Simulation summary

Ta4Co3Ir3Al6 (space group C2) by PET-OMat-S (machine-learned potential) -> θD from elastic constants 309.4 K
CBr₃F₃Si (space group C2/m) by vdW-DF-C09 -> effective mass of electrons 1.54 mₑ
Pb₂CSn (space group Ama2), ε_biax = +1.5% in the (001) plane, all other strains zero by DFT (PBEsol) -> theoretical VBM–CBM gap 0.00 eV
Ni₂Pd₂CoFe₅ (space group P4/mmm), ε_biax = +2% in the (001) plane, all other strains zero by DFT (PBEsol) -> average distance from each atom to its closest neighbor 2.534 angstrom, shortest center-to-vertex distance in the Fe coordination polyhedron 2.446 angstrom, d_max from Fe to its first coordination shell 2.680 angstrom
NiRu₂Hf₃ (space group I4/mmm), I4/mmm configuration, 67% heteroatomic pairs by vdW-DF-C09 (remark: doubtful: it includes the strain energy of another functional's geometry) -> ΔHf -0.63 eV per atom
GaAu₂AsSe₄ (space group I4̄) by LAK -> average volume per atom 27.5 Å^3/atom
Al₂GaFe₃ (space group P4/mmm) by hybrid DFT (HSE06) -> theoretical VBM–CBM gap 0.00 eV
Nb3VPt4Si4 (space group Pm) by DFT (PBEsol) -> electronic density of states near the Fermi level (within about 0.4 eV) 0.645 states/eV per atom, spin polarisation near the Fermi level 7.35 %, largest on-site spin moment 0.763 μ_B
O (space group I4/mmm), pressurized to 6 GPa by r2SCAN+D3(BJ) (remark: doubtful) -> average distance from each atom to its closest neighbor 1.218 angstrom, shortest center-to-vertex distance in the O coordination polyhedron 1.218 angstrom, d_max from O to its first coordination shell 1.218 angstrom
D019 MoCo₃ (space group P6₃/mmc) by TPSS -> electronic density of states near the Fermi level (within about 0.2 eV) 0.681 states/eV per atom, spin polarisation near the Fermi level -12.30 %, largest on-site spin moment 0.412 μ_B
Al₂In₆O (space group Fm3̄m), in the Sc₆Al₂O lattice by hybrid DFT (HSE06) -> theoretical VBM–CBM gap 0.00 eV
Al₃Ga₄Sb₄As₃ (space group Imm2) by r2SCAN+SOC -> theoretical smallest direct gap 0.645 eV
Sn₂CoNiLa (space group P4/nmm) by DFT-LDA -> net spin moment 0.12 μB/atom
HgSr₂Ge (space group Pm3̄m) by DFT-LDA -> theoretical VBM–CBM gap 0.00 eV
stannite Cu2CdGeSe4 (space group I-42m), -3% biaxial strain in the (100) plane by DFT (r2SCAN) -> E(ε) − E(0) 9.436 meV per atom, average in-plane stress (tensile positive) -2.150 GPa
AuPdSb₂ (space group P3̄m1), pressurized to 4 GPa by DFT (r2SCAN) -> electronic density of states near the Fermi level (within about 0.2 eV) 0.384 states/eV per atom, mean carrier speed at the Fermi energy 8.118 10⁵ m/s
AgCuAlInS4 (space group I-4) by HSE03 -> theoretical VBM–CBM gap 1.52 eV
MgGe₂O₅ (space group P1̄) by MACE-MPA-0 (machine-learned potential) -> G_Hill 78.82 GPa, modulus of elasticity (Hill average) 198.6 GPa, Poisson's ratio (Hill) 0.260, polycrystalline longitudinal sound velocity 7.035 km s⁻¹, transverse sound velocity vt of the polycrystalline aggregate 4.006 km s⁻¹, θD from elastic constants 604.5 K
Pb₅S₂SeTe₂ (space group I4mm), (110) plane strained biaxially by +2% by DFT (r2SCAN) -> theoretical smallest direct gap 0.998 eV
Bi₂SrS₄ (space group R3̄m) by r2SCAN+D3(BJ) -> ΔHf -1.04 eV per atom
Al₃In₂P₅ (space group R3m), (101̄0) plane strained biaxially by -0.75% by DFT (r2SCAN) -> average volume per atom 22.3 Å^3/atom
InSbSSe₂ (space group P3m1), uniaxially strained by +0.5% along [112̄0] by OFR2 -> effective mass of electrons 0.17 mₑ
Al₃TaTi₂ (space group Cmmm) by RPA@r2SCAN -> ΔHf -0.36 eV per atom
thortveitite-type Sc₂Ge₂O₇, pressurized to 12 GPa by BEEF-vdW -> average volume per atom 12.0 Å^3/atom
CsCl-type RuTi, +1.5% [111] uniaxial strain, lateral dimensions fixed by DFT (PBEsol) -> electronic density of states near the Fermi level (within about 0.2 eV) 0.254 states/eV per atom, mean carrier speed at the Fermi energy 7.226 10⁵ m/s, E(ε) − E(0) 2.858 meV per atom, longitudinal stress in uniaxial tension (+) or compression (−) 5.056 GPa
Co₅Pt₆Si (space group Cmmm) by DFT (r2SCAN) -> ΔHf -0.23 eV per atom
ZnPb₂CdO₄ (space group Imm2) by DFT (r2SCAN) (remark: doubtful) -> directional harmonic mean hole mass ⟨1/mh*⟩⁻¹ 1.337 mₑ
ScAg5As (space group P4/mmm), +2% biaxial strain in the (001) plane, other dimensions held by DFT (r2SCAN) -> electronic density of states near the Fermi level (within about 0.2 eV) 0.502 states/eV per atom, E(ε) − E(0) 7.998 meV per atom, average in-plane stress (tensile positive) 3.161 GPa
C₂H₆Br₅SeTa (space group Cmc2₁), (100) plane strained biaxially by +1.6% by DD-r2SCANH -> theoretical smallest direct gap 4.120 eV
Zn₃Hg₃Se₄Te₂ (space group P3m1) by SevenNet-0 (machine-learned potential) -> average volume per atom 29.0 Å^3/atom
GaSrB₂O₆ (space group R3̄) by DFT (PBEsol) -> ΔHf -2.32 eV per atom
In₂Y₂La₂O (space group I4/mmm) by MACE-MPA-0 (machine-learned potential) -> C44 20.68 GPa, Poisson's ratio (Hill) 0.258, polycrystalline longitudinal sound velocity 3.903 km s⁻¹, transverse sound velocity vt of the polycrystalline aggregate 2.230 km s⁻¹, θD from elastic constants 246.0 K